Calculated properties

Calculations on SnGe₃Se₂S₂ (Pm, No. 6) (+1.5% biaxial strain parallel to (001)) with rev-vdW-DF2 yield a distance from Se to its farthest first-shell neighbor of 3.317 Å and a perpendicular strain ε⊥ along the (001) normal of -0.676 %.
With PBE, we obtain for Ca₂SeSO₆ (Pmn2₁, No. 31) a distance from Se to its farthest first-shell neighbor of 1.727 Å.
With PBE+D3(BJ), we obtain for W₃MoSe₈ (Pmm2, No. 25) a distance from Se to its farthest first-shell neighbor of 2.534 Å.
With PBEsol, we obtain for Mg₂Zn₂SeTe₃ (Pm, No. 6) (+2% biaxial strain parallel to (001)) a distance from Se to its farthest first-shell neighbor of 2.608 Å and a perpendicular strain ε⊥ along the (001) normal of -1.394 %.
With PBE, we obtain for MgMn₂Se₃ (Cmcm, No. 63) (+3% biaxial strain parallel to (001)) a distance from Se to its farthest first-shell neighbor of 2.796 Å and a perpendicular strain ε⊥ along the (001) normal of -1.803 %.
Calculations on Hf₂Sn₂S₇Se (Cm, No. 8) (-1% biaxial strain parallel to (001)) with PBEsol yield a distance from Se to its farthest first-shell neighbor of 2.703 Å and a perpendicular strain ε⊥ along the (001) normal of 0.432 %.
Calculations on Pb₄Se₃Te (C2/m, No. 12) (+0.75% biaxial strain parallel to (100)) with PBEsol yield a distance from Se to its farthest first-shell neighbor of 3.092 Å and a perpendicular strain ε⊥ along the (100) normal of -0.827 %.
With PBEsol, we obtain for CdZnSSe (Pmm2, No. 25) (at 1 GPa) a distance from Se to its farthest first-shell neighbor of 2.598 Å and a relative volume change of -1.494 %.
With PBE, we obtain for CoSe (Cmcm) a distance from Se to its farthest first-shell neighbor of 2.472 Å.
Calculations on Sn₃S₂Se (C2/m, No. 12) (under uniaxial strain of +1% in the [001] direction) with rev-vdW-DF2 yield a distance from Se to its farthest first-shell neighbor of 3.029 Å and an avg. transverse strain εT of -0.304 %.
With r2SCAN, we obtain for PbSe₂O₅ (P2₁/c, No. 14) (under uniaxial strain of -1% in the [010] direction) a distance from Se to its farthest first-shell neighbor of 1.855 Å and an avg. transverse strain εT of 0.212 %.
Calculations on LuScTa₂Se₈ (Cm, No. 8) (-3% biaxial strain parallel to (010)) with PBE yield a distance from Se to its farthest first-shell neighbor of 2.825 Å and a perpendicular strain ε⊥ along the (010) normal of 1.911 %.